Simulation summary

compound & space group & theory & remark & mixing energy relative to Pt$_{4}$S$_{3}$Se$_{3}$Te$_{2}$ and Sn$_{4}$S$_{3}$Se$_{3}$Te$_{2}$ in the Pm structure [meV/atom] \\
\hline
Sn3PtS3Se3Te2 & Pm & PBEsol & doubtful: the cell and its end members may not have kept one structure & 13.62 \\